With r2SCAN, we obtain for BeMnS2 in I-42d (under an applied pressure of 1.5 GPa) a calculated Eg of 2.78 eV.

Calculations on Bi2CF2 in P-3m1 with PBEsol yield an arithmetic mean of the Voigt and Reuss shear moduli of 30.88 GPa, a Young's modulus (Voigt–Reuss–Hill average) of 80.26 GPa, a second-order elastic constant C11 of 138.8 GPa, a second-order elastic constant C12 of 77.70 GPa, a second-order elastic constant C13 of 47.70 GPa and a second-order elastic constant C33 of 59.46 GPa.

Calculations on NbMo6 in R-3m with r2SCAN yield an average volume per atom of 16.0 A^3/atom.

Calculations on C7H12Cl6N6O6 in C2 (under an applied pressure of 1 GPa) with HSE06+D3(BJ) (remark: without LO-TO splitting) yield an ω_max(Γ) of 3822 cm-1.

With PBEsol, we obtain for RuIrCo4 in C2/m an electronic DOS in a window of about ±0.2 eV centered on the Fermi energy of 1.443 states/eV per atom, a spin polarisation of the electronic states near the Fermi level of -43.58 % and a largest local spin magnetic moment μ_spin of 1.871 μB.

Calculations on CaMg2P2 in I4/mmm with PBEsol yield an average volume per atom of 20.8 A^3/atom.

With HSE06, we obtain for CaSb2O6 in P4/mmm an E_form of -1.79 eV atom⁻¹.

With optB86b-vdW, we obtain for MoMn2Al5 in I4/mmm a magnetic moment per atom of 0.54 μB per atom.